When neutral magnesium on the gold site (site 4 of 5) in MgPd₃Au₁₂ intermetallic (space group #123) (32-atom supercell, referenced to the pure elements) is calculated with MACE-MPA-0 (machine-learned potential), the defect formation energy is -1.2 eV.
When neutral calcium on the cobalt site in CaLaCo₄ intermetallic (space group #216) (24-atom supercell, referenced to the pure elements) is calculated with r²SCAN, the defect formation energy is 1.8 eV.
When a neutral F interstitial in YScIn2N4 (space group I4/mmm) (32-atom cell, from the pure elements) is calculated with r²SCAN, the defect formation energy is -0.3 eV.
We ran MS-PBEl on the neutral copper vacancy in ScTiCu₄Al₂ intermetallic (space group #70) (32-atom supercell, referenced to the pure elements) (remark: doubtful: it includes the strain energy of another functional's geometry) and found that its defect formation energy is 0.9 eV.
When the neutral ruthenium vacancy (14-fold site) in Ru₃IrCu₂Al₆ intermetallic (space group #123) (48-atom supercell, referenced to the pure elements) is calculated with GGA-PBEsol, the defect formation energy is 1.5 eV.
When a neutral carbon interstitial in TiCrIr₆ intermetallic (space group #187) (24-atom supercell, referenced to the pure elements) is calculated with r2SCAN+rVV10 (remark: doubtful: it includes the strain energy of another functional's geometry), the defect formation energy is 1.9 eV.
We ran r2SCAN-L on the neutral calcium vacancy (next to 12 Al, 3 Ca and 1 Y) in Ca₃YAl₈ intermetallic (space group #156) (36-atom supercell, referenced to the pure elements) (remark: doubtful: it includes the strain energy of another functional's geometry) and found that its defect formation energy is 1.8 eV.
We ran r2SCAN+SOC on neutral niobium on the tantalum site (site 2 of 2) in TaNb₂CN₂ (space group #156) (48-atom supercell, referenced to the pure elements) (remark: doubtful: it includes the strain energy of another functional's geometry) and found that its defect formation energy is -0.1 eV.
When a neutral Sr vacancy in Sr2Ir4ZnSn3 (space group P-4m2) (30-atom cell, from the pure elements) is calculated with AM05 (remark: doubtful: it includes the strain energy of another functional's geometry), the defect formation energy is 3.7 eV.
When the neutral sulfur vacancy (site 4 of 4) in HfZrNb₂S₈ (hafnium zirconium niobium sulfide) (space group #12) (24-atom supercell, referenced to the pure elements) is calculated with vdW-DF (remark: doubtful: it includes the strain energy of another functional's geometry), the defect formation energy is 3.6 eV.
We ran HSE on a neutral hydrogen interstitial in In₃Al₂NP₄ (space group #8) (30-atom supercell, referenced to the pure elements) (remark: doubtful: it includes the strain energy of another functional's geometry) and found that its defect formation energy is 0.3 eV.
We ran MACE-MPA-0 (machine-learned potential) on the neutral phosphorus vacancy (next to 1 Nb and 5 Ta) in Ta₃NbP₄ (tantalum niobium phosphide) (space group #44) (32-atom supercell, referenced to the pure elements) and found that its defect formation energy is 3.3 eV.
When neutral interstitial gallium in ScGaO₃ (scandium gallium oxide) (space group #146) (40-atom supercell, referenced to the pure elements) is calculated with r²SCAN (remark: doubtful), the defect formation energy is 3.6 eV.
We ran r2SCAN+rVV10 on the neutral selenium vacancy (site 4 of 8) in NbWMo₂Se₈ (niobium tungsten molybdenum selenide) (space group #8) (24-atom supercell, referenced to the pure elements) and found that its defect formation energy is 3.5 eV.
We ran PET-MAD-S 1.6 (machine-learned potential) on the neutral niobium vacancy (next to 1 Al, 7 Mo and 6 Nb) in Nb₆Mo₅Al intermetallic (space group #12) (24-atom supercell, referenced to the pure elements) and found that its defect formation energy is 4.4 eV.
We ran r²SCAN on a neutral C interstitial in In2TaNbN4 (space group P-6m2) (32-atom cell, from the pure elements) and found that its defect formation energy is 4.0 eV.
We ran rSCAN on neutral tin on the selenium site (next to 1 Ca and 5 Sn) in CaSn₃Se₄ (calcium tin selenide) (space group #65) (32-atom supercell, referenced to the pure elements) (remark: doubtful: it includes the strain energy of another functional's geometry) and found that its defect formation energy is 2.5 eV.
When the neutral nickel vacancy (next to 8 Al, 1 Ir and 5 Ni) in IrPt₂Ni₃Al₆ intermetallic (space group #99) (48-atom supercell, referenced to the pure elements) is calculated with SevenNet-l3i5 (machine-learned potential), the defect formation energy is 0.9 eV.
When the neutral platinum vacancy (site 1 of 3) in Ca₂Pt₄AgGa₃ intermetallic (space group #115) (30-atom supercell, referenced to the pure elements) is calculated with optB88-vdW (remark: doubtful: it includes the strain energy of another functional's geometry), the defect formation energy is 1.5 eV.
We ran revTPSS on a neutral hydrogen interstitial in SrLaAgSe₃ (strontium lanthanum silver selenide) (space group #63) (36-atom supercell, referenced to the pure elements) (remark: doubtful: it includes the strain energy of another functional's geometry) and found that its defect formation energy is 1.9 eV.
We ran LDA on a neutral boron interstitial in ScRhZn₄ intermetallic (space group #216) (24-atom supercell, referenced to the pure elements) and found that its defect formation energy is 3.0 eV.
When the neutral lanthanum vacancy in CaMg₅La₂ intermetallic (space group #12) (32-atom supercell, referenced to the pure elements) is calculated with r2SCAN+rVV10 (remark: doubtful: it includes the strain energy of another functional's geometry), the defect formation energy is 2.0 eV.
We ran r²SCAN on a neutral hydrogen interstitial in Na₃Ca₃AlSb₄ (sodium calcium aluminum antimonide) (space group #186) (44-atom supercell, referenced to the pure elements) (remark: doubtful) and found that its defect formation energy is 1.2 eV.
We ran PET-OMAD-S (machine-learned potential) on a neutral Y vacancy (next to 2 Sn and 4 Te) in Y5SnTe4 (space group I4/m) (30-atom cell, from the pure elements) and found that its defect formation energy is 2.2 eV.